Calculated properties

- ZnF2(110), reaction Zn* + 2 F* + 2 CF3COOH(g) → Zn vacancy + Zn(CF3COO)2(g) + 2 HF(g) at a top Zn atom (originally bonded to 5 F), 1.65 nm² cell: r2SCAN+rVV10 (remark: this method missed its lab check on which materials etch) overall reaction energy per atom removed 3.55 eV